We ran r²SCAN+rVV10//rev-vdW-DF2 on the reaction Co(acac)2* → Co(acac)* + acac* on Si-terminated CoSi2(111) (acac: acetylacetonate) (remark: the same calculation in rev-vdW-DF2 missed its lab check; may be bound too weakly, as this method favours another spin; DFT didn't follow the whole path) and found that its ETS − EIS, with the adsorbed reactant as initial state is 0.54 eV and its transition-state energy referenced to the vapour-phase reactant is -1.63 eV.
When a surface Ru atom (bonded to 9 Ru, and to C of the adsorbate; 1.1 Å below the adsorbate-free surface's top heavy atom) beside reacted CF (split into CO (with O from the slab, on Ru) and F (on Ru)) on Ru(0001) slab with an ordered (2×2) overlayer of O adatoms in threefold hcp positions (¼ monolayer) (surface concentration Γ = 0.99 nm⁻²) is calculated with PBEsol ΔSCF on r²SCAN+rVV10 geometries (remark: its lab check passed, but had no case like this; other products may be lower), the Ru 3d5/2 core-electron binding energy (CEBE) from EF on a scale anchored to one measured line is 279.83 eV and the Ru 3d5/2 relative binding energy (substrate line set to zero) is -0.17 eV.
When N-decorated O vacancy near the interface of amorphous Al2O3 on amorphous In3GaZn2O8 (d_int = 0.6 Å (in a-In3GaZn2O8, from interface #2)) is calculated with HSE06 (remark: one site in one model; this method missed its lab check), the 14N isotropic hyperfine interaction at the main spin-bearing atom, charge state +2 is 36.2 MHz.
We ran HSE06 ΔSCF on r²SCAN+rVV10 geometries on a Br atom (bonded to Al of the surface) of reacted SiBr4 (split into Br3Si (on Al and O) and Br (on Al)) on pristine (0001) facet of α-phase Al2O3 (surface concentration Γ = 0.73 nm⁻²) (remark: its lab check passed, but had no case like this; other products may be lower) and found that its Br 3d5/2 XPS peak position on a binding-energy scale zeroed at the adsorbate-free surface's vacuum level and calibrated with one measured line is 73.09 eV.
We ran ωB97M(2) with measured sublimation enthalpies and rev-vdW-DF2's formation energy of the solid on the reaction Ir(CH2CHCH2)(CO)3(g) + 2 Al(CH3)2Cl(g) → IrAl(s) + Al(CH3)Cl2(g) + CH3CHCH2(g) + 3/2 C2H2(g) + 3 CO(g) + 5/2 H2(g) (remark: the same calculation in ωB97M-V missed its lab check) and found that its ΔHr at 298 K is 4.11 eV.
When gaseous Be(OH)2 (name: dihydroxoberyllium) is calculated with ωB97X-D3(BJ), the Hirshfeld charge on Be is 0.48 e and the Hirshfeld q(OH) per ligand is -0.24 e.
When Cl loss from SiBr2Cl2* to give SiBr2Cl* and Cl* on the Si-terminated (10-11) facet of hexagonal-phase MoSi2 is calculated with RPBE//rev-vdW-DF2 (remark: the reactant is unbound in this method, so this means little), the ETS − EIS, with the adsorbed reactant as initial state is 1.04 eV.
When a Ga atom (with a share of the trapped electrons; neighbours O at 1.86, 1.90 and 1.97 Å; nearest metal In at 2.72 Å; 3.58 Å from the defect) at interstitial H (charge -1; as a hydroxyl; nearest metals Ga at 2.6 Å, Ga at 2.6 Å, Zn at 3.1 Å, Zn at 3.1 Å and Zn at 3.2 Å) in amorphous InGaZnO4 generated with a cooling rate of 3 K/ps is calculated with LAK ΔSCF on r²SCAN geometries (remark: not checked against measurements; a learned potential made the glass; metals trap two of the electrons, and in HSE06 such forms are almost never as stable as charge +1; includes a lasting rearrangement of the glass; without the cell's charged background, about 0.2 eV higher per unit of positive charge), the ΔBE(Ga 2p) relative to the Ga mean in the defect-free film is -0.23 eV.
We ran ωB97X-D3(BJ) on gaseous SiF3I⁻ (doublet, anion of: trifluoroiodosilane) and found that its Hirshfeld charge on Si is 0.26 e, its min. signed Hirshfeld charge on one F atom is -0.28 e, its most positive Hirshfeld charge on a single F atom is -0.26 e, its Hirshfeld charge on I is -0.47 e, its Hirshfeld ρs(Si) is 0.53 and its min. Hirshfeld spin on one F atom is 0.03.
We ran transition-state theory on rev-vdW-DF2//r²SCAN+rVV10 on the reaction [C4H7O]* + HfCp2Me2 → Me* + [C4H7O]Hf(C5H5)2Me* (HfCp2Me2 = bis(cyclopentadienyl)dimethylhafnium) at a full inhibitor layer of butanal (bound by butanal → C4H7O* + ½ H2; 4.0 per nm²), less one molecule per cell, on bare W(110) (1.48 nm² cell, gas at 10 Pa) (remark: not checked against measurements; with estimated vibrations) and found that its log10 of the rate constant from the adsorbed state in s⁻¹ at 250 °C is 1.7.
We ran r²SCAN+rVV10 on ZrO2:Mg (3.12 cat%) in the monoclinic P21/c phase with compensating V_O on 1.56% of sites (film constrained in plane to the (111) net of the polar phase, biaxially strained by +1%, own lowest-energy orientation, alloy modeled by one Zr31MgO63 SQS) (remark: not checked against measurements; the monoclinic phase is strongly distorted) and found that its ΔE relative to the polar Pca2_1 film is 23.5 meV per formula unit.
We ran PBEsol ΔSCF on r²SCAN+rVV10 geometries on a C atom (bonded to 2 H and 2 C; one of 2 alike) of intact adsorbed Ru(EtCp)2 on clean monoclinic ZrO2(-111) surface (surface concentration Γ = 0.75 nm⁻²) (remark: not checked against measurements) and found that its core-level C 1s binding-energy shift (relative to C bonded to 2 H and 2 C in gaseous Ru(EtCp)2) is -0.01 eV.